## thermal ALD of Pt on Pt(111) from Pt(MeCp)(CH3)3, then O2, then NH3, doses: 10 Pa for 2 s then 100 Pa for 10 s then 100 Pa for 10 s, with 5 s purges
a mean-field microkinetic model on optB88-vdW//rev-vdW-DF2 (worse than guessing on published processes) results
remark: this model missed its lab check; the model has no sink for the precursor's carbon, so any that stays limits growth; self-limited growth
net GPC (Pt, 300 °C): 4.7 atoms/nm²
net GPC (Pt, 400 °C): 3.6 atoms/nm²

## pristine Au(111), ordered monolayer of the amine C4H11N (R-NH2 → RNH2*, R = butyl), 5.49 molecules per nm², 2 per cell
rev-vdW-DF2 results
remark: not checked against measurements; without the herringbone reconstruction; not every molecule is bonded to the surface
per-molecule reaction energy ΔEr (from the uncoated surface and gaseous reactant, ΔEr < 0 favorable): -0.88 eV
SAM formation energy per area vs the unfunctionalized surface and gas-phase precursor (favorable when negative): -4.8 eV/nm²

## wurtzite AlN (P63mc), Li on Al's site next to Sc on Al's site, charge -1, spin 1/2, about Cs symmetry, nucleus: Sc with 5 N at 2.03 to 2.78 Å, part of the defect, 2.05 Å from the atom with the most spin
PBEsol on HSE06 geometries results
remark: not checked against measurements
eQV_zz/h at the ⁴⁵Sc nucleus: -21.2 MHz

## zirconium nitride (ZrN) (Fm3̄m, No. 225), in tension along [221], other stresses relaxed
RPBE results
remark: not checked against measurements
nominal tensile strain at the stress maximum: 30 %

## α-alumina, C–Mg defect pair (C(Al)–Mg(Al)), charge +3, spin 3/2, about C1 symmetry, nucleus: O with 4 Al at 1.88 to 2.07 Å, 4.46 Å from the atom with the most spin
r²SCAN on HSE06 geometries results
remark: the ground state is unsure; in a test radical the isotropic part was over 25% off the all-electron value
a_iso(¹⁷O): -13.3 MHz
¹⁷O anisotropic hfi parameter (A∥ − a)/2: -13.5 MHz

## Ti monomer at a B step, the kind with triangular microfacets, on Ti(0001)
transition-state theory on RPBE with PBEsol's prefactor results
remark: the same calculation in r2SCAN+rVV10 missed its lab check on barriers; functionals disagree on its spin; only a scale, as the barrier is under 3 kT
step-edge diffusion hop rate per path along the lower side of the step at 400 °C: 1.8e+11 s⁻¹

## Pca2₁ Hf₀.₅Zr₀.₅O₂ with 6.25% Sr on cation sites, compensated by vacancies on 3.12% of O sites, (001) film at -2% biaxial strain, one quasi-random Hf15Zr15Sr2O62 cell, uniform polarization reversal with oxygen crossing the cation planes, through Pbcm
r²SCAN results
remark: not checked against measurements
energy barrier to polarisation reversal, ΔEb: 128.0 meV per formula unit
energy of the polarization-reversed state with respect to the starting state, for a fixed dopant arrangement: 0.3 meV per formula unit
½ΔP on switching, c-axis component: 61.8 μC/cm²

## Te-site-doped ZnTe (F-43m) with 5.6×10²⁰ P atoms per cm³ (3.12% of that sublattice), periodic array of neutral dopants, at the undoped r2SCAN+rVV10 lattice, no spin-orbit coupling
LAK on r²SCAN geometries results
remark: not checked against measurements
rms hole–impurity matrix element times supercell volume at momentum transfer 0.52 Å⁻¹, 0.21 eV from the band edge: 30 eV Å³